With DFT-PBEsol, we obtain for Se_Ru in pyrite-type RuO₂ (1 of 8 replaced) an energy of substitution of 2.55 eV.
With r²SCAN+D3(BJ), we obtain for Zr4Ni3PdBi4 in Fmm2 an average volume per atom of 22.5 Å^3/atom.
With BEEF-vdW, we obtain for hexagonal Ca₂Cu₃Ga in P6₃/mmc, #194 a density of electronic states g(E) within roughly 0.4 eV on either side of the Fermi level of 0.460 states/eV per atom.
Calculations on V_Cs[0] in tetragonal CsMg₂Cd₂As₃ in P4mm, #99 (relative to the pure elements, supercell of 32 atoms) with DFT-r2SCAN yield a defect formation enthalpy ΔHf of 3.13 eV.
With SOGGA, we obtain for Ga_Cd (next to 3 S and 1 Se) in rhombohedral ordered Cd₀.₄Zn₀.₆S₀.₂Se₀.₈ in R3m, #160 (1 of 8 replaced) (remark: doubtful) an energy of substitution of 0.86 eV.
With PET-OMat-S (machine-learned potential), we obtain for triclinic TiVWFe₅Co₄ in P1, #1 an average volume per atom of 11.5 Å^3/atom.
Calculations on Cl_N in ε-TaN in P6̄2m, #189 (1 of 18 replaced) with DFT-r2SCAN yield a density of electronic states g(E) within roughly 0.4 eV on either side of the Fermi level of 0.208 states/eV per atom.
With optB88-vdW, we obtain for AgTlVF6 in F-43m a density of electronic states g(E) within roughly 0.4 eV on either side of the Fermi level of 0.468 states/eV per atom, a spin polarization near the Fermi level of 99.77 % and a largest local spin magnetic moment μ_spin of 0.957 Bohr magnetons.
Calculations on As substituting for Ge (next to 1 Si and 3 Sn) in SnGe4Si in P3m1 (1 in 16) with SCAN yield a calculated HOMO-LUMO gap of 0.000 eV.
Calculations on a thin (001)-oriented layer of RbTiSe₂ (thickness: approx. 8 Å, indexing: ordered cell) with DFT-r2SCAN yield an ionization potential (IP) of 4.30 eV.
With HSE06+D3, we obtain for monoclinic CdSn₂I₆ in C2/m, #12 an average volume per atom of 41.0 Å^3/atom.
Calculations on Sc5SiTe4 in I4/m with PET-OMat-S (machine-learned potential) yield a bulk modulus of 59 GPa.
With SevenNet-l3i5 (machine-learned potential), we obtain for V_Sn[0] in monoclinic PbSn₂S₂Se in P2₁, #4 (relative to the pure elements, supercell of 24 atoms) (remark: doubtful: the cell, or its vacuum, may be too small for this result) a defect formation enthalpy ΔHf of 0.80 eV.
With DFT-HSE06, we obtain for V_Au[0] (8-fold site) in rhombohedral Mg₄Au₃Cu in R3̄m, #166 (periodic cell with 32 atoms) a density of electronic states g(E) within roughly 0.4 eV on either side of the Fermi level of 0.249 states/eV per atom.
With DFT-HSE06, we obtain for the (110) facet of cubic Ta₂WMn in Fm3̄m, #225 (8.8 Å thick film) (remark: doubtful) an electron work function of 4.77 eV.
Calculations on InAlP2 in Cm with DFT-r2SCAN yield an average volume per atom of 23.0 Å^3/atom.